Within MACE-MPA-0 (machine-learned potential), CoPdAu2Sn4 (C2/m) is found to have a bulk modulus of 91 GPa.